Simulation summary

HSE06 predicts that F_O-Hᵢ in monoclinic hafnium dioxide (charge +1, spin 1/2, on the O site with 3 Hf at a mean 2.08 Å, about C1 symmetry, nucleus: Hf with 7 O at 2.05 to 2.24 Å, 3.34 Å from the atom with the most spin) (remark: hardly checked against measurements for such a metal; this charge is never the stable one; the orbital term is left out, and may be large; the isotropic part lacks core polarization) has a hafnium-177 hyperfine interaction tensor eigenvalue closest to zero of 16.9 MHz, a ¹⁷⁷Hf principal hyperfine coupling constant (middle by magnitude) of 19.4 MHz and a ¹⁷⁷Hf A-tensor eigenvalue of largest magnitude of 19.6 MHz.